Cs2F12KMo3 (space group R-3m, rhombohedral) by HSE06 hybrid DFT -> computed smallest direct band-gap energy E_g,dir 3.32 eV
Bi2GeS4 (space group R-3m, rhombohedral) by HSE06 hybrid DFT -> computed smallest direct band-gap energy E_g,dir 1.22 eV, computed E_g (with SOC) 0.74 eV, computed spin-orbit-corrected direct band-gap energy 0.76 eV
Cl2CsNaO6 (space group C2/c, monoclinic) by HSE06 hybrid DFT -> computed smallest direct band-gap energy E_g,dir 7.01 eV, computed E_g (with SOC) 7.01 eV
Mg3CrHf2N6 (space group C2/m) by HSE06 hybrid DFT -> computed smallest direct band-gap energy E_g,dir 0.49 eV
O9P2Sn4 (space group P2_1/c, monoclinic) by r2SCAN meta-GGA -> computed smallest direct band-gap energy E_g,dir 3.39 eV, computed E_g (with SOC) 3.35 eV
YAgS2 (space group Pnma) by HSE06 hybrid DFT -> computed smallest direct band-gap energy E_g,dir 1.83 eV, computed E_g (with SOC) 1.79 eV
Br4F2Rb2U (space group C2/m, monoclinic) by HSE06 hybrid DFT -> computed smallest direct band-gap energy E_g,dir 3.47 eV
MoO4Zr (space group C2/m, monoclinic) by HSE06 hybrid DFT -> computed smallest direct band-gap energy E_g,dir 1.71 eV
MoNa5O5 (space group C2/m, monoclinic) by r2SCAN+U -> computed smallest direct band-gap energy E_g,dir 1.43 eV
GeOSe (space group I2_12_12_1, orthorhombic) by HSE06 hybrid DFT -> computed smallest direct band-gap energy E_g,dir 3.17 eV, computed E_g (with SOC) 2.51 eV
NaNi4O12P3 (space group Pnnm, orthorhombic) by HSE06 hybrid DFT -> computed smallest direct band-gap energy E_g,dir 4.79 eV
I8K6Sr (space group Fm-3m, cubic) by r2SCAN+rVV10 -> computed smallest direct band-gap energy E_g,dir 4.68 eV, computed E_g (with SOC) 4.36 eV